Calculated properties

When B11 AuTi (P4/nmm) (uniaxial strain ε = +0.8% along [001]) is calculated with HISS, the minimum optical phonon frequency ω<sub>min</sub> at the Γ point (imaginary modes negative) is 108.7 1/cm.
We ran HSE06+D3(BJ) on BiSbAlS<sub>4</sub>Cl (Cm) and found that its average volume per atom is 21 Å³ per atom.